Formula, Space group, System, Method, Remark, Result
ordered BaMg1.5Zn0.5, R-3m, -, HSEsol, without LO-TO splitting, highest optical phonon frequency at Γ 221 cm^-1
V2Co3, I4/mmm, -, PBEsol+SOC, -, electronic DOS in a window of about ±0.2 eV centered on the Fermi energy 1.015 states/eV per atom; maximum site-projected spin moment 1.179 Bohr magnetons; largest absolute orbital contribution to an atom's magnetic moment 0.053 Bohr magnetons
Cs3Rb2AgSb2, R-3m, -, HISS, -, theoretical electronic band gap 1.7 eV
In4GaPAs4, R3m, +1.5% biaxial strain in the (0001) plane, PET-OMat-S (machine-learned potential), without LO-TO splitting, highest optical phonon frequency at Γ 320 cm^-1
Ru2Al3, I4/mmm, -4.5% biaxial strain in the (110) plane, revTPSS, -, atomic volume 13 Å3/atom
SrPbSSe, R3m, -, GGA-PBEsol, -, static dielectric constant 26
AgCuSb, F-43m, -, PET-OMat-S (machine-learned potential), -, frequency of the lowest Γ-point optical mode (negative values denote imaginary frequencies) 102.7 cm^-1
SrRuRhAs2, I-4m2, -, GGA-PBEsol, -, incompressibility 88 GPa